Calculated properties

- surface reaction RuO4_ads → RuO3_ads + O_ads on single-crystal Ru(0001): harmonic transition-state theory on RPBE//rev-vdW-DF2 (remark: it probably has a faster way to split; the saddle is mainly another motion than the bond's breaking; further bonds break past the saddle) log10 k_fwd (s⁻¹) at 200 °C 9.3, log10 k_fwd (s⁻¹) at 300 °C 9.7, log10 k_fwd (s⁻¹) at 400 °C 10.0, common logarithm of the rate constant of the back reaction in s⁻¹ per site, at 300 °C and unit coverages -0.9, common logarithm of the reaction probability per molecule striking the surface from the gas at 300 °C 0.0
- surface reaction CH3CH_ads → CH3C_ads + H_ads on single-crystal Mo(110): harmonic transition-state theory on r2SCAN+rVV10//rev-vdW-DF2 (remark: the same calculation in rev-vdW-DF2 missed its lab check on barriers) log10 k_fwd (s⁻¹) at 200 °C 12.9, log10 k_fwd (s⁻¹) at 300 °C 13.1, log10 k_fwd (s⁻¹) at 400 °C 13.1, common logarithm of the rate constant of the back reaction in s⁻¹ per site, at 300 °C and unit coverages 4.4